Simulation summary

YLuTa2O8 [C2], F incorporated on the O sublattice (site 4 of 4), x_F = 12.5% by r2SCAN+rVV10 => net spin moment of the cell 1 μB, largest spin moment on one atom 0.565 μB
Cu2CdGeSSe3 [P1] by evGW0@r2SCAN => calculated widest gap near the Fermi level 0.425 eV, calculated gap between filled and empty levels 0.425 eV
Mg3BN3 (magnesium boron nitride) [P4/mmm], (110)-oriented surface, film 10.9 angstroms in thickness by HSE => calculated band gap 1.50 eV
Pd2Sn3(0001) surface [P63/mmc], film 19.5 angstroms in thickness by WC => work function 4.08 eV
Ag4Al3 [Cm] by BEEF-vdW => density of states within about 0.4 eV of the Fermi level 0.291 states/eV per atom
Ca5MgTe4S2 [C2/m] by SevenNet-l3i5 (machine-learned potential) => shear modulus (Hill average) 22.04 GPa, Young's modulus (Hill average) 56.24 GPa, highest zone-centre vibration of the computed cell 232.7 cm⁻¹, Poisson's ratio (Hill average) 0.276, longitudinal speed of sound in a polycrystal 4.293 km/s, transverse speed of sound in a polycrystal 2.389 km/s
Ti5FeN6 [C2/m], (010) surface, 8.9 Å film by r²SCAN (remark: not the ground state) => surface energy 3.01 J/m²
MgZr3Co2(101) surface [P4/mmm], film 5.9 angstroms in thickness by GGA-PBEsol => surface energy 1.83 J/m²
Sc5Sb4S(110) surface [I4/mmm], film 8.6 angstroms in thickness by HSE (remark: doubtful: it includes the strain energy of another functional's geometry) => surface energy 0.51 J/m²
BaCa3Ru4O12 [Pm] by MS-PBEl (remark: doubtful: it includes the strain energy of another functional's geometry) => energy of mixing from CaRuO3 and BaRuO3 in the Pnma structure -4.850 meV/atom
Mg3Rh2Zn4(001) surface [C2/m], film 7.7 angstroms in thickness by optB88-vdW => work function 2.73 eV
Al3P2As [P3m1], neutral As monovacancy, supercell size: 24 atoms by r²SCAN (remark: doubtful) => net spin moment of the cell 1 μB
Mg3Y2Co2 [Cmmm] by GGA-PBEsol => density of states within about 0.4 eV of the Fermi level 0.850 states/eV per atom
Hf2ZrIrAu2Al3(010) surface [Amm2], film 17.5 angstroms in thickness by MACE-MPA-0 (machine-learned potential) => surface energy 1.73 J/m²
MgAg2SnTe4 [I-42m] by r²SCAN => formation energy -0.38 eV per atom
TaNbMo2 [Cmm2], (010) surface, 4.6 Å film by r2SCAN+SOC => density of states within about 0.2 eV of the Fermi level 1.156 states/eV per atom